Calculated properties

GGA-PBEsol run on Ga2AlP3 [I-4m2, no. 119], -0.5% axial strain in the [100] direction finished: computed band gap = 1.4 eV
GGA-PBEsol run on CdZnS2 [P3m1, no. 156] finished: computed band gap = 1.3 eV
GGA-PBEsol run on cobalt monophosphide [P-6m2, no. 187] finished: computed band gap = 0.0 eV
r²SCAN run on ReNi4 [I4/m, no. 87] finished: computed band gap = 0.0 eV